Simulation summary

When Ag1 Ba3 Cu2 In3 Mg6 in Fmm2, #42 is calculated with PBEsol (remark: doubtful: the cell and its end members may not have kept one structure), the E_mix (ref. BaMg2AgIn and BaMg2CuIn, both I4mm) is -3.160 meV per atom.